Computed values

GGA-PBEsol predicts that a neutral Cr-on-Si antisite in a sheet of CrSiTe3 (30-atom cell) has a theoretical energy of the lowest unoccupied state relative to the highest occupied state of 0.200 eV.
HSE06 predicts that a neutral H interstitial (H_i) in Al2InSb3 in I-4m2 (simulation box of 30 atoms) has a theoretical energy of the lowest unoccupied state relative to the highest occupied state of 0.690 eV, a cell spin magnetic moment of 1 Bohr magnetons and a largest on-site spin moment of 0.233 Bohr magnetons.
RPBE gives an O dopant on a N site (ON) (site 1 of 3) in Sc4YN5 in R-3m (1 out of 15) a theoretical energy of the lowest unoccupied state relative to the highest occupied state of 0.000 eV.
r²SCAN gives a Se dopant on a P site (SeP) in NbP in I4_1md (1 out of 18) a theoretical energy of the lowest unoccupied state relative to the highest occupied state of 0.000 eV.
AM05 predicts that Se substituting for S (next to 3 Cd and 1 Hg) in CdHgS2 in R3m (1 in 14) has a theoretical energy of the lowest unoccupied state relative to the highest occupied state of 0.037 eV.
PBE+D3(BJ) gives a Bi dopant on a Sn site (BiSn) in SnGeSSe3 in P3m1 (-1.6% biaxial strain in the (0001) plane, 1/4 doping) a theoretical energy of the lowest unoccupied state relative to the highest occupied state of 0.000 eV.
PBE+rVV10L predicts that SiGe15 in P3m1 has a theoretical energy of the lowest unoccupied state relative to the highest occupied state of 0.000 eV.
PW91 predicts that a neutral Bi-on-In antisite (BiIn) (site 1 of 2) in InAlAsBi in Pm (simulation box of 32 atoms) has a theoretical energy of the lowest unoccupied state relative to the highest occupied state of 0.088 eV.
r²SCAN+D3(BJ) gives a neutral As vacancy in Ga2NAs in P-4m2 (32-atom cell) a theoretical energy of the lowest unoccupied state relative to the highest occupied state of 0.000 eV.
GGA-PBE predicts that a neutral Si-site vacancy (VSi) in B20 CoSi in P2_13 (simulation box of 32 atoms) (remark: doubtful: the moment doesn't fit the electron count, so bands are partly filled on this k-mesh) has a theoretical energy of the lowest unoccupied state relative to the highest occupied state of 0.000 eV.
rev-vdW-DF2 predicts that an O dopant on a N site (ON) (site 1 of 3) in Sc2Lu3N5 in R-3m (with 6.67% oxygen) has a theoretical energy of the lowest unoccupied state relative to the highest occupied state of 0.000 eV.
RPBE gives a neutral In-on-Sb antisite (InSb) in GaAlIn2As3Sb in Pm (simulation box of 32 atoms) a theoretical energy of the lowest unoccupied state relative to the highest occupied state of 0.000 eV.